First-principles data

Task: estimate the r²SCAN result for FeZn3 (space group Pm-3m).
Answer: states at the Fermi level 0.35 per eV per atom

Task: estimate the r²SCAN result for monoclinic SrPtSn (space group No. 12).
Answer: states at the Fermi level 0.42 per eV per atom